Computed values

- CdSnN2 (space group R3m): LDA density of states N(E) averaged over approximately EF ± 0.2 eV 0.142 states/eV per atom
- Sn2Si2Ge3C (space group Cm): r²SCAN density of states N(E) averaged over approximately EF ± 0.2 eV 0.153 states/eV per atom
- ordered CdS0.5Se0.5 (space group P4/mmm), at 4 GPa: PBE density of states N(E) averaged over approximately EF ± 0.2 eV 0.077 states/eV per atom
- GaTlPAs (space group R3m): LDA (remark: doubtful) density of states N(E) averaged over approximately EF ± 0.2 eV 0.046 states/eV per atom
- Ca3TaCAs2 (space group P-6m2): rSCAN density of states N(E) averaged over approximately EF ± 0.2 eV 0.525 states/eV per atom
- Ni2SeS (space group P-6m2): rSCAN (remark: doubtful: the average over energy may be far from the value at the Fermi level itself, and can even change the other way) density of states N(E) averaged over approximately EF ± 0.2 eV 0.640 states/eV per atom
- WTaCuAl5 (space group P4/mmm): PBEsol density of states N(E) averaged over approximately EF ± 0.2 eV 0.382 states/eV per atom
- cubic VSrO3, +1.2% biaxial strain in the (110) plane: PBEsol density of states N(E) averaged over approximately EF ± 0.2 eV 0.320 states/eV per atom, maximum spin magnetic moment on a single atom 0.000 μ_B, strain-induced change in total energy 3.646 meV/atom, average of the two in-plane principal stresses (tension taken as positive) 4.590 GPa
- Ta2CN (space group P3m1), -3% biaxial strain in the (0001) plane: r2SCAN+D3(BJ)-ATM density of states N(E) averaged over approximately EF ± 0.2 eV 0.502 states/eV per atom, average Fermi velocity 3.995 10⁵ m/s, strain-induced change in total energy 24.18 meV/atom, average of the two in-plane principal stresses (tension taken as positive) -10.17 GPa
- Pt2Ru2GeSi3 (space group Pm): PBE (remark: doubtful) density of states N(E) averaged over approximately EF ± 0.2 eV 0.110 states/eV per atom
- HfV (space group P-6m2): LDA density of states N(E) averaged over approximately EF ± 0.2 eV 1.570 states/eV per atom, average Fermi velocity 2.234 10⁵ m/s, near-EF spin polarization 31.18 %, maximum spin magnetic moment on a single atom 0.776 μ_B
- Ca2RuO4 (space group I4/mmm): PBE density of states N(E) averaged over approximately EF ± 0.2 eV 0.470 states/eV per atom, near-EF spin polarization 10.25 %
- Cd4Sn3Pb (space group I-42m): PBE+D3 density of states N(E) averaged over approximately EF ± 0.2 eV 0.563 states/eV per atom
- Dy-Fe-Pd compound DyFePd4 (space group P-6m2), on the lattice of DyFeNi4: LAK (remark: doubtful) density of states N(E) averaged over approximately EF ± 0.2 eV 0.687 states/eV per atom
- GeGa2Se2Te2 (space group I-4m2): PBEsol density of states N(E) averaged over approximately EF ± 0.2 eV 0.451 states/eV per atom
- Ti-Ta-Al compound TiTaAl6 (space group Cmmm), -3% biaxial strain in the (010) plane: r²SCAN density of states N(E) averaged over approximately EF ± 0.2 eV 0.237 states/eV per atom, strain-induced change in total energy 30.87 meV/atom, average of the two in-plane principal stresses (tension taken as positive) -11.14 GPa
- MgCoO2 (magnesium cobalt oxide) (space group R-3m): PBEsol density of states N(E) averaged over approximately EF ± 0.2 eV 0.685 states/eV per atom, average Fermi velocity 1.243 10⁵ m/s, near-EF spin polarization -100 %, maximum spin magnetic moment on a single atom 2.557 μ_B
- In3AlN3As (space group Pm), on the lattice of In3AlN3P: vdW-DF2 density of states N(E) averaged over approximately EF ± 0.2 eV 0.098 states/eV per atom
- TiSnTe4 (titanium tin telluride) (space group P3m1): LDA density of states N(E) averaged over approximately EF ± 0.2 eV 0.609 states/eV per atom
- Fe3Ni2 (space group P4/mmm), +1.2% biaxial strain in the (001) plane: PBE density of states N(E) averaged over approximately EF ± 0.2 eV 0.692 states/eV per atom, near-EF spin polarization -48.22 %, maximum spin magnetic moment on a single atom 2.669 μ_B, strain-induced change in total energy 1.788 meV/atom, average of the two in-plane principal stresses (tension taken as positive) 2.385 GPa; vs expt.: unstrained Fe0.6Ni0.4 (alloy, Fm-3m): ordered moment = 2.44 μB (polycrystal, for Fe, 298 K, disordered, neutron scattering)
- BaZr3O6 (space group P4/mmm): RPBE density of states N(E) averaged over approximately EF ± 0.2 eV 0.534 states/eV per atom
- EuIn2As2 (europium indium arsenide) (space group P63/mmc), +1% uniaxial strain along [1-100]: PBEsol (remark: doubtful) density of states N(E) averaged over approximately EF ± 0.2 eV 0.247 states/eV per atom, near-EF spin polarization 85.66 %
- NiCdGe2O4 (space group Cm), on the lattice of CdSnGe2O4: PBE density of states N(E) averaged over approximately EF ± 0.2 eV 0.082 states/eV per atom, near-EF spin polarization 6.99 %, maximum spin magnetic moment on a single atom 1.526 μ_B
- TaSiC2 (space group P3m1): PBE density of states N(E) averaged over approximately EF ± 0.2 eV 0.284 states/eV per atom
- Ba-Pt-Pb compound BaPtPb (space group P-6m2): PBEsol density of states N(E) averaged over approximately EF ± 0.2 eV 0.630 states/eV per atom, average Fermi velocity 5.495 10⁵ m/s
- Sc-Nb compound ScNb2 (space group P63/mmc): r2SCAN+rVV10 density of states N(E) averaged over approximately EF ± 0.2 eV 1.043 states/eV per atom
- cubic SRO (space group Pm-3m): PBEsol density of states N(E) averaged over approximately EF ± 0.2 eV 0.542 states/eV per atom, near-EF spin polarization 6.12 %, maximum spin magnetic moment on a single atom 0.987 μ_B; vs expt.: SrRuO3 (perovskite, Pnma): ordered moment = 1.4 μB (for Ru, neutron diffraction)
- InLiPCl (space group P-6m2): revPBE density of states N(E) averaged over approximately EF ± 0.2 eV 0.845 states/eV per atom, average Fermi velocity 2.221 10⁵ m/s
- Sn2NbS4Se2 (space group P3m1): optB86b-vdW density of states N(E) averaged over approximately EF ± 0.2 eV 0.279 states/eV per atom
- VNbSe4 (vanadium niobium selenide) (space group Cmmm): LDA density of states N(E) averaged over approximately EF ± 0.2 eV 0.756 states/eV per atom, maximum spin magnetic moment on a single atom 0.000 μ_B
- IrPd2NiSi4 (iridium palladium nickel silicide) (space group Pm): revTPSS density of states N(E) averaged over approximately EF ± 0.2 eV 0.227 states/eV per atom
- TaC (space group P-6m2), on the lattice of MoC: WC density of states N(E) averaged over approximately EF ± 0.2 eV 0.692 states/eV per atom, average Fermi velocity 4.275 10⁵ m/s